Simulation summary

CdMnTe2 [P312]
functional: LDA
remark: not the ground state
density of states within about 0.4 eV of the Fermi energy: 0.485 states/eV per atom
spin polarization around the Fermi energy: -7.20 %
maximum site-projected spin moment: 4.048 Bohr magnetons

Cd2Hg3Te5 [R3m], Al substituting for Hg (site 3 of 3), 16.7% Al
functional: PBEsol
remark: doubtful
total magnetic moment per cell: 0.280 Bohr magnetons
maximum site-projected spin moment: 0.058 Bohr magnetons

MoWO$_6$ [P4mm], O-site P (P$_{\mathrm{O}}$) (next to 1 W), doped with 4.17% phosphorus and biaxially strained by +1.5% in the (001) plane
functional: LDA
remark: doubtful: the moment doesn't fit the electron count, so bands are partly filled on this k-mesh
total magnetic moment per cell: 2.041 Bohr magnetons
maximum site-projected spin moment: 0.550 Bohr magnetons

tetragonal LaC$_2$
functional: LDA
remark: doubtful: it includes the strain energy of another functional's geometry
formation enthalpy: -0.02 eV/atom
experiment: formation enthalpy -17 kcal/mol (298 K)